Within PBEsol (partly with r2SCAN force constants) + T-matrix and Boltzmann transport, Cl on C's site in 3C-SiC (F-43m) (charge +2, 1 unpaired electron, no free-carrier scattering, 1e20 defects/cm³) (remark: the same calculation in r2SCAN missed its lab check on dopants that give free carriers; the defect's scattering is probably a little low; leaves out scattering by the defect's spin or reorientation; may not be converged in the phonon mesh; from a small supercell, whose images affect the defect strongly) is found to have a 300 K lattice thermal conductivity with phonon MFPs boundary-limited to 20 nm of 28.1 W/m·K, a 300 K lattice thermal conductivity with phonon MFPs boundary-limited to 100 nm of 59.2 W/m·K and a 300 K lattice thermal conductivity with phonon MFPs boundary-limited to 1000 nm of 105 W/m·K.